First-principles data

Calculations on Ba$_2$PbZr$_3$O$_9$ in C2 (+1.2% equibiaxial strain in (100)) with r²SCAN yield a longest Zr–X distance (X = first-shell neighbor) of 2.204 Å and an ε$_{zz}$ (z normal to the (100) plane) of -0.812 %.

Calculations on HfZr$_2$Pt$_4$Ge$_4$ in Immm (under 6 GPa) with r²SCAN yield a longest Zr–X distance (X = first-shell neighbor) of 3.221 Å and a dilatation ΔV/V of -3.041 %.

With r²SCAN, we obtain for ZrTa$_3$C$_4$ in C2/m (+1.6% uniaxial strain parallel to [100]) a longest Zr–X distance (X = first-shell neighbor) of 2.318 Å and a strain averaged over the two transverse directions of -0.385 %.

With r²SCAN, we obtain for Zr$_5$VC$_6$ in C2/m (-2.25% equibiaxial strain in (001)) a longest Zr–X distance (X = first-shell neighbor) of 2.366 Å and an ε$_{zz}$ (z normal to the (001) plane) of 1.183 %.

Calculations on Pb$_3$ZrTiRuO$_9$ in Amm2 (-1.2% equibiaxial strain in (100)) with r²SCAN yield a longest Zr–X distance (X = first-shell neighbor) of 2.145 Å and an ε$_{zz}$ (z normal to the (100) plane) of 0.845 %.

Calculations on Zr$_3$Ti$_3$N in P1 (under 6 GPa) with r²SCAN yield a longest Zr–X distance (X = first-shell neighbor) of 2.236 Å and a dilatation ΔV/V of -4.506 %.

Calculations on ZrNbCu$_2$Sn$_4$ in Cm (under 16 GPa) with r²SCAN yield a longest Zr–X distance (X = first-shell neighbor) of 3.033 Å and a dilatation ΔV/V of -10.63 %.

With r²SCAN, we obtain for Zr$_2$Te in Cmcm (-1.5% equibiaxial strain in (010)) a longest Zr–X distance (X = first-shell neighbor) of 3.201 Å and an ε$_{zz}$ (z normal to the (010) plane) of 1.227 %.

With r²SCAN, we obtain for Zr$_6$CN$_5$ in C2/m (-2% uniaxial strain parallel to [010]) a longest Zr–X distance (X = first-shell neighbor) of 2.350 Å and a strain averaged over the two transverse directions of 0.495 %.

Calculations on Ba$_2$HfZrF$_{12}$ in C222 (+1% equibiaxial strain in (100)) with HSE06 yield a longest Zr–X distance (X = first-shell neighbor) of 2.230 Å and an ε$_{zz}$ (z normal to the (100) plane) of -0.434 %.

Calculations on Zr$_2$TaNbGe$_2$ in Immm with r²SCAN yield a longest Zr–X distance (X = first-shell neighbor) of 2.818 Å.

With r²SCAN, we obtain for Zr3AlN in Cmcm (+1.5% uniaxial strain along [001]) a longest Zr–X distance (X = first-shell neighbor) of 2.335 Å and a strain averaged over the two transverse directions of -0.392 %.

Calculations on Zr$_4$AsSe$_5$ in C2/m (+2.4% equibiaxial strain in (001)) with r²SCAN yield a longest Zr–X distance (X = first-shell neighbor) of 2.826 Å and an ε$_{zz}$ (z normal to the (001) plane) of -1.570 %.

With r²SCAN, we obtain for HfZr3Ni2Ge2Si2 in Cm (at 2.5 GPa) a longest Zr–X distance (X = first-shell neighbor) of 3.414 Å and a dilatation ΔV/V of -1.509 %.

With HSE06+D3, we obtain for ZrTi$_3$Se$_{12}$ in Cm (-1% uniaxial strain parallel to [100]) a longest Zr–X distance (X = first-shell neighbor) of 2.856 Å and a strain averaged over the two transverse directions of 0.099 %.

Calculations on HfZr$_2$S$_2$Te$_4$ in Cm (-1.2% equibiaxial strain in (001)) with r2SCAN+D3(BJ) yield a longest Zr–X distance (X = first-shell neighbor) of 2.905 Å and an ε$_{zz}$ (z normal to the (001) plane) of 0.689 %.

Calculations on Zr$_8$Co$_2$N in C2/m (-2.4% uniaxial strain parallel to [010]) with r²SCAN yield a longest Zr–X distance (X = first-shell neighbor) of 2.594 Å and a strain averaged over the two transverse directions of 0.734 %.

Calculations on Hf$_4$Zr$_2$FeAs$_2$ in Amm2 with r²SCAN yield a longest Zr–X distance (X = first-shell neighbor) of 2.555 Å.

Calculations on Hf3ZrC2 in Pm (+2% uniaxial strain along [010]) with r²SCAN yield a longest Zr–X distance (X = first-shell neighbor) of 2.321 Å and a strain averaged over the two transverse directions of -0.492 %.

Calculations on Zr$_4$InBi in Cmmm (+2% equibiaxial strain in (100)) with r²SCAN yield a longest Zr–X distance (X = first-shell neighbor) of 3.387 Å and an ε$_{zz}$ (z normal to the (100) plane) of -1.501 %.

With r²SCAN, we obtain for ZrTi$_2$MoZn$_2$ in Cmmm (+3% uniaxial strain parallel to [001]) a longest Zr–X distance (X = first-shell neighbor) of 3.396 Å and a strain averaged over the two transverse directions of -1.262 %.

With r2SCAN+D3(BJ), we obtain for HfZr$_2$S$_3$Se$_3$ in Cm (+0.8% equibiaxial strain in (001)) a longest Zr–X distance (X = first-shell neighbor) of 2.699 Å and an ε$_{zz}$ (z normal to the (001) plane) of -0.373 %.

Calculations on ZrSeTe in C2/m (+1.6% uniaxial strain parallel to [010]) with r2SCAN+D3(BJ) yield a longest Zr–X distance (X = first-shell neighbor) of 2.928 Å and a strain averaged over the two transverse directions of -0.318 %.

With r²SCAN, we obtain for Zr2S3 in C2/m (-0.75% uniaxial strain along [100]) a longest Zr–X distance (X = first-shell neighbor) of 2.634 Å and a strain averaged over the two transverse directions of 0.203 %.